Si36O75H6 model of amorphous SiO2 with a 1:6 OH-to-Si ratio, one H2 molecule, one supercell's bottleneck, ring window of 9 Si + 9 O atoms, centered 1.98 Å from the nearest atom of the guest-free host, minimum contact distance d(H–H) = 2.04 Å / transition-state theory on r2SCAN+rVV10 (remark: not checked against measurements; the glass is a bond-switching model; uncertain by an order of magnitude or more; a real film may be far more permeable) / log10 P at 25 °C for that cell (dilute-gas permeability P in mol/(m·s·Pa)) -22.4 / log10 P at 200 °C for that cell (dilute-gas permeability P in mol/(m·s·Pa)) -19.0 / log10 P at 400 °C for that cell (dilute-gas permeability P in mol/(m·s·Pa)) -17.3
the reaction C2H6* → 2 CH3* on Ni(111) / RPBE//rev-vdW-DF2 (remark: the reactant is unbound in this method, so this means little) / activation energy (Ea) relative to the adsorbed reactant state 2.59 eV
OH-functionalized amorphous SiO2 at 4.1 OH/nm², etch step (*O)SiF3 + H2O(g) + H2O(g) → *OH + H2O(g) + SiF3(OH)(g) (H2O breaking the last Si-O back bond, with a second H2O as the proton's relay; once the site has reacted with 2 HF), reacting Si initially has nearest neighbors F at 1.56, 1.57 and 1.57 Å and O at 1.60 Å and loses its bond to the one at 1.60 Å, 1.45 nm² cell / r2SCAN+rVV10 (remark: not checked against measurements; one patch of a glass that a learned potential made; one site of one small amorphous model; the surface is metastable, as it has a lower form) / co-adsorption energy of the two reactant molecules (negative if bound) -1.34 eV / ΣE(isolated products) − ΣE(isolated reactants) 0.15 eV / reaction energy before product desorption (relative to isolated reactants) -0.89 eV / energy required to desorb both gaseous products 1.04 eV
an O vacancy in amorphous In-Ga oxide (In:Ga = 1:2), 180-atom sample no. 5, Fermi level at the conduction band minimum, against ½O2 / HSE06 (remark: a learned potential made the glass; not checked against measurements) / formation energy of the most stable site plus percolation barrier for migration, charge +2 3.57 eV
a-In–Ga–Zn–O with cation ratio In:Ga:Zn = 3:1:2, In atom (bonded to 5 O; to 6 O without the defect; 2.29 Å from the defect) at an O vacancy (charge +2; the missing O was bonded to 4 In; nearest metals In at 2.0 Å, In at 2.3 Å, In at 2.4 Å, In at 2.4 Å and Ga at 3.3 Å) / r2SCAN (remark: such values missed their lab check, which had only other elements; a learned potential made the glass; includes a lasting rearrangement of the glass) / ¹¹⁵In quadrupolar coupling constant C_Q 187 MHz / asymmetry ηQ of the quadrupole coupling tensor 0.71
Al- and F-doped o-HfO2 (Pca2₁), Al on 6.25% of cation sites and F on 3.12% of anion sites, zero stress, one Hf30Al2O62F2 SQS supercell, coherent switching, oxygen moving across the cation planes, Pbcm pathway / LDA (remark: the same calculation in r2SCAN+rVV10 missed its lab check; real films switch at far lower fields) / Ec,int from the path's maximum slope, forward direction 16.9 MV/cm / intrinsic coercive field from the maximum slope of the switching path, backward 14.2 MV/cm
amorphous phase of GeS2, reaction Ge-S + H2O → Ge-OH + H-S of one molecule with one Ge-S bond, breaking one 2.15 Å bond, chosen for its low saddle-point energy, between an attacked Ge with 3 S ligands and a leaving S linking 2 Ge at an angle of 105° / r2SCAN+rVV10 (remark: not checked against measurements; a learned potential made the glass) / pre-reactive complex energy relative to the separated reactants (free molecule and empty glass) -1.44 eV
gas-phase reaction Ti(NMe2)2(OiPr)2 → Ti(NMe2)2(OiPr) + OiPr / r2SCAN-D4//PBE0-D3(BJ) (remark: not checked against measurements) / bond dissociation enthalpy, ΔH_298 431.7 kJ/mol
polar orthorhombic (space group No. 29) Hf0.5Zr0.5O2 co-substituted with Al (6.25% of cation sites) and Ge (3.12% of cation sites) plus compensating O-site vacancies (1.56% of O sites), stress-free, Zr15Hf14Al2GeO63 SQS supercell, one configuration / HSE06 (remark: not checked against measurements; the polar phase is strongly distorted) / lattice parameter a 5.264 Å / lattice constant b 5.004 Å / c-axis length 5.055 Å
reaction Ti(N(CH3)2)* → Ti(CH3NCH2)* + H* on Al-terminated γ-TiAl(110) / RPBE//rev-vdW-DF2 (remark: this method puts whole depositions too far uphill) / reaction energy with each species adsorbed separately -0.16 eV
6-atom Ag cluster on Ru(0001), with a full layer of H in fcc hollows, energetically preferred flat adsorption geometry / r2SCAN+rVV10 / smallest Ag-Ag separation within the cluster 2.75 Å / minimum distance to surface H atoms 2.07 Å / qB(cluster) 0.74 e / net Hirshfeld spin moment of the cluster 0.0 Bohr magnetons / cluster–support adhesion energy, E_adh (gas-phase cluster fixed in the adsorbed geometry as reference, positive for binding) 6.09 eV
Ge, hydrogen interstitial defect neighboring arsenic at a substitutional site (H_i–As_Ge), at the measured lattice, charge 0, atom: Ge with 1 H at 1.60 Å, 3 Ge at 2.42 Å and 1 As at 3.05 Å, 1.6 Å from the defect / HSE06 ΔSCF on r2SCAN geometries (remark: such values missed their lab check; one k-point can split like atoms by about 0.3 eV) / Ge 2p core-level shift relative to the perfect crystal -0.23 eV
the gas-phase dissociative electron attachment e⁻ + VH → V⁻ + H / PBE0-D3(BJ)//ωB97X-D3(BJ) (remark: not checked against measurements) / thermochemical onset at 0 K 2.04 eV
Al2O3 (amorphous, 7.2 surface OH per nm²), Cl atom (in Cl3Hf; bonded to Hf; Cl-Hf 2.36 Å) of the adsorbed product of the step O-H* + HfCl4 → O-HfCl3* + HCl, adsorbate coverage of 0.90 per nm² / r2SCAN ΔSCF on r2SCAN+rVV10 geometries (remark: not checked against measurements; one small patch, and a learned potential made the glass; the surface is metastable, as it has a lower form; the product may have lower forms) / Cl 2p3/2 core-electron binding energy shift (ΔCEBE) relative to Cl bound to Hf in an isolated HfCl4 molecule -2.85 eV / Cl 2p3/2 initial-state shift vs. Hf-bound Cl in HfCl4(g) -1.99 eV / Cl 2p3/2 core-level shift minus its initial-state part, relative to Cl bonded to Hf in gas-phase HfCl4 -0.86 eV
isolated neutral I–Cs atom pair, ΔE = E_pair − ΣE_atom, lowest electronic state identified / scalar-relativistic Hartree-Fock (remark: not checked against measurements) / potential energy of interaction with the atoms 2.4 Å apart 2.325 eV / potential energy of interaction with the atoms 2.6 Å apart -0.211 eV / potential energy of interaction with the atoms 2.8 Å apart -1.624 eV
manganese substituted for nickel at the (011) twin boundary in MnP-structured NiSi, on a Ni site at a distance of 3.1 Å from the grain boundary plane, 1 solute atom per 0.66 nm² of boundary / r2SCAN (remark: not checked against measurements) / impurity segregation energy with respect to a substitutional lattice site in bulk NiSi (negative if bound) 0.02 eV
porous organosilicate glass (SiCOH) with a CH3:Si ratio of 2:3 (Si27C18O45H54 model), reaction Si-CH3 + H2O → Si-OH + CH4 of one molecule with one Si-CH3 bond, single typical site prior to adsorption: bond length 1.84 Å, Si to be attacked with 3 O and 1 C neighbors, departing C with 3 H and 1 Si neighbors at 111°, 111° and 111° to the bond / r2SCAN+rVV10 (remark: the glass is a bond-switching model) / q_Bader(attacked Si) 3.15 e / net atomic charge of the leaving C from Bader analysis -0.76 e
bare monoclinic HfO2(-111), etch step HF(g) → F (on 1 Hf) + H (on 1 O) (HF splitting its H-F bond, starting over Hf and O), 1.31 nm² cell / rev-vdW-DF2//r2SCAN+rVV10 (remark: not checked against measurements) / reactant adsorption energy before reaction (negative means binding) -0.26 eV / reaction energy with the separated reactants as the zero of energy -1.96 eV
reaction Co(tmeda)Cl2(g) + 3 SiH3N(CH3)2(g) → CoSi2(s) + tmeda(g) + 3 CH3NCH2(g) + SiCl2(g) + 6 H2(g), tmeda: tetramethylethylenediamine / ωB97M-V with measured sublimation enthalpies and rev-vdW-DF2's formation energy of the solid (remark: this method missed its lab check) / reaction enthalpy at 298 K 3.74 eV
Hf-substituted perovskite SrTiO3 (1 Hf on Ti sites per 4 formula units), (001) film, +2% epitaxial strain, P1 structure, pseudocubic cell with a ≤ b / PBEsol (remark: not checked against measurements; for one orientation of the dopants; the cell is polar, so this may be a frozen ferroelectric's response; omits the quantum motion that keeps real SrTiO3 non-polar; includes local shifts around the defects) / polarization P from ionic displacements and formal charges 22.6 μC/cm²
orthorhombic PtSi (Pnma), (1 0 2) face, outer planes as cut: Pt/Si/Pt/Si at depths of 0.0/0.6/0.7/1.0 Å, axes: 5.7 × 3.6 × 6.0 Å / r2SCAN+rVV10//rev-vdW-DF2 (remark: not checked against measurements) / specific surface energy 1.93 J m-2
initially bare amorphous InGaZnO4, after adsorbing 3.4 H per nm², 1.16 nm² cell / r2SCAN+rVV10 (remark: a rebuilt layer, which a real surface needn't reach; from a provisional projection; one patch of a glass that a learned potential made) / mean ICOHP of the intact back bonds to Ga, In before the modification (surface O bonded to 1 H of the added atoms) -6.58 eV / mean ICOHP of the intact back bonds to Ga, In after the modification (surface O bonded to 1 H of the added atoms) -4.72 eV
wurtzite AlN with Sc on 29.2% of the cation sites, stress-free, one quasi-random Al34Sc14N48 cell / LDA / open-circuit longitudinal sound velocity along the c axis 8.88 km/s
orthorhombic IrF6 (Pnma) / rev-vdW-DF2 (remark: open d shells are described poorly without a U; only collinear orders in a small cell were searched) / M_tot per f.u. 0.00 Bohr magnetons / maximum atomic magnetic moment μ_max 1.62 Bohr magnetons
AlN (P63mc), ordered substitutional alloy with Si occupying 1/8 of the Al sites, WZ structure, P3m1 Al7SiN8 cell, charge state q = 0, tension ∥ [0001], other σij = 0 / r2SCAN (remark: run without spin, though a magnetic state lies lower at the highest stress) / elastic strain energy per atom under a tensile strain of 13.8% 173.4 meV per atom / elastic strain energy per atom under a tensile strain of 15% 196.0 meV per atom
interstitial O in non-crystalline Ga-Zn oxide of metal ratio Ga:Zn = 5:1, at a site where it rests at charge 0 as a peroxide ion, with O bonded to Ga at 1.94 Å, Ga at 2.27 Å, and O bonded to Ga at 1.92 Å, Zn at 2.25 Å, Ga at 2.32 Å / r2SCAN (remark: a learned potential made the glass; not checked against measurements, and a related check on crystals missed; the RPA puts such levels lower in energy; one site in one model) / (0/−2) defect level below the bottom of the conduction band 1.59 eV
electron-induced dipolar dissociation of gaseous PHF into F⁻ and PH⁺ / PBE0-D3(BJ)//ωB97X-D3(BJ) (remark: not checked against measurements) / thermochemical onset at 0 K 11.64 eV
acetic acid adsorbed on hydroxylated wurtzite ZnO(10-10), with 3.0 terminal OH, 3.0 bridging OH and 3.0 H2O per nm², coverage 0.75 per nm², reacted: split into C2H3O2 (on Zn) and H (on O), 1 O-H bond opened / r2SCAN+rVV10 (remark: not checked against measurements; other products may be lower) / energy of reactive adsorption from the gas phase, negative for exothermic adsorption -1.19 eV
Ca-substituted perovskite SrTiO3 (2 Ca on Sr sites per 8 formula units), one quasi-random cell, stress-free, space group Pmm2 / r2SCAN+rVV10 (remark: not checked against measurements) / calculated Eg 2.49 eV
freestanding (001)-oriented ZrO2 thin film 6 cation layers thick, cut from the ferroelectric orthorhombic Pca2_1 phase, biaxially strained by +3%, positive and negative faces capped with OH⁻ and H⁺ respectively, 1 of each per 28 Å² cell, polar axis [001] / r2SCAN+rVV10 (remark: not checked against measurements) / average bond length of 2-fold coordinated O at the negative polar surface 2.02 Å / average Bader charge of O bonded to 2 cations at the negative polar face -1.23 e / average bond length of 3-fold coordinated O at the negative polar surface 2.21 Å / average Bader charge of O bonded to 3 cations at the negative polar face -1.35 e / average bond length of 4-fold coordinated O at the negative polar surface 2.21 Å / average Bader charge of O bonded to 4 cations at the negative polar face -1.34 e
gas-phase dissociation Nb(NMe2)3 → Nb(NMe2)2 + NMe2 / ωB97M-V//ωB97X-D3(BJ) (remark: not checked against measurements) / BDE at 0 K 3.38 eV
the aqueous cleavage of the Si-Ge bond of SiH(GeH3)(OH)-GeH3 (a cluster model of SiGe) by F⁻, 3 further explicit waters, etchant at 1 mol/L, associative path / PBE0-D3(BJ)/SMD//B3LYP-D4 (remark: this method missed its lab check; the change with temperature is unreliable; ωB97M-V's barriers for Ge and SiGe are far above those from measured etch rates) / lg(k/s⁻¹) per bond from Eyring theory at 80 °C and c(etchant) = 1 mol/L 4.9